## a-InGaZnO4, O atom (neighbours Ga at 1.80 Å (which has 4 O), Ga at 1.88 Å (5 O), Zn at 1.92 Å (5 O)), pristine, quenched model 1, 1 eV broadening, energies calibrated against the measured ZnO peak
LAK with a full core hole on r2SCAN geometries results
remark: such values missed their lab check; a learned potential made the glass
leading-edge position of the O K-edge XAS at σ_abs = 0.25 Mb: 532.53 eV
O K-edge absorption centroid position in the 528–548 eV window: 538.92 eV
energy position of peak 1 of 4 in the O K-edge X-ray absorption near-edge structure: 534.6 eV
energy of the 2nd of 4 maxima in the oxygen K-edge X-ray absorption spectrum: 537.7 eV
O K-edge XANES peak position (peak 3 of 4): 540.1 eV
energy of the 4th of 4 peaks in the oxygen K-edge X-ray absorption spectrum: 543.8 eV

## the aqueous cleavage of the Si-O bond of Si(OH)F2-OSiH3 (a cluster model of SiO2) by H2O2 (keeping its O-O bond), 3 further explicit waters, etchant at 1 mol/L, associative path
PBE0-D3(BJ)/SMD//B3LYP-D4 results
remark: this method missed its lab check
overall free-energy barrier ΔG‡ (25 °C, largest climb from the reactants or any earlier minimum): 71.9 kJ mol⁻¹
log10 of the pseudo-first-order Eyring rate constant per bond in s⁻¹ at 25 °C and 1 mol/L etchant: 0.2

## O vacancy near the interface of SiO2 on the (0001) and (000-1) faces of 4H-SiC, 3.1 Å into the amorphous SiO2 from interface 1, the Si face, (0001), of 4H-SiC against SiO2, total charge 0, reaction: Si-Si + H2O → Si-OH + H-Si
HISS results
remark: one path at one site in one model; not checked against measurements
reaction energy (negative = exothermic): -0.94 eV

## oxidative addition CuCl(g) + CH3OH(g) → CuH(CH3O)Cl(g)
PW6B95-D3(BJ) on a saddle from the learned potential OrbMol-v2 results
remark: not checked against measurements; DFT didn't confirm this saddle
relative electronic energy ΔE of the singlet TS (separated reactants as zero): 124.3 kJ mol⁻¹

## clean (100) surface of TiN, reaction Ru(EtCp)(dmpd) → Ru(EtCp)* + dmpd* (Ru(EtCp)(dmpd) = (2,4-dimethylpentadienyl)(ethylcyclopentadienyl)ruthenium) at a full inhibitor layer of butanethiol (bound by BuSH → C4H9S* + ½ H2; 5.6 per nm²), less one molecule per cell,, surface cell area 1.78 nm², p = 10 Pa
transition-state theory on optB88-vdW//r2SCAN+rVV10 results
remark: not checked against measurements; from a constrained structure, not a true saddle; its electronic state is in doubt; the final products' energy is unknown; the inhibitors move aside, over an unknown barrier; the reference layer relaxed to a lower form; with estimated vibrations
common logarithm of the net per-site reaction rate in s⁻¹ at 150 °C, competition from other reactions ignored: -95.0
common logarithm of the net per-site reaction rate in s⁻¹ at 250 °C, competition from other reactions ignored: -77.1
common logarithm of the net per-site reaction rate in s⁻¹ at 350 °C, competition from other reactions ignored: -65.0

## biaxially strained H-passivated Si(001)-2×1 (ε = −1.5%), neutral Sb atom on Si's site, simulation box cross-sectional area: 2.29 nm2
HSE06-D3(BJ)//r2SCAN+rVV10 results
remark: a state is metallic, and so sensitive to the k-mesh; its electronic state is in doubt; its k-points omit Γ, so the gap may be too wide
calculated gap of the thin slab with its surface states (with Sb in the top atomic layer): 0.05 eV
calculated gap of the thin slab with its surface states (with Sb in the third atomic layer (between the dimer rows)): 0.06 eV
calculated gap of the thin slab with its surface states (with Sb in the third atomic layer (under a dimer row)): 0.06 eV
calculated gap of the thin slab with its surface states (with Sb in the fourth atomic layer (between the dimer rows)): 0.05 eV
calculated gap of the thin slab with its surface states (with Sb in the fourth atomic layer (under a dimer row)): 0.05 eV
calculated gap of the thin slab with its surface states (with Sb in the sixth atomic layer): 0.05 eV

## freestanding (011)-oriented ZrO2 thin film 8 cation layers thick, cut from the ferroelectric orthorhombic Pca2_1 phase, polar axis [001], coverage of 1 H2O per 38 Å² on each face, with 1 H⁺ per 38 Å² shifted from the positive face to the negative face
LDA on r2SCAN+rVV10 geometries results
remark: not checked against measurements
surface formation energy (mean of both faces, relative to the crystal and free H2O at 0 K): 0.8 J/m^2
formation energy relative to monoclinic P21/c bulk and gas-phase H2O at 0 K: 276.8 meV per cation
parent-crystal ΔE vs. bulk monoclinic (P21/c): 40.1 meV per cation

## bixbyite In2O3, point defect Co_In, charge 0, spin 2, on the In site with 6 O at a mean 2.18 Å, about S6 symmetry, nucleus: O with 1 Co at 2.06 Å and 3 In at 2.16 to 2.23 Å, 2.06 Å from the atom with the most spin, mean of 6 alike
r2SCAN on HSE06 geometries results
integrated spin magnetization in the atom's Voronoi volume: 0.126 electrons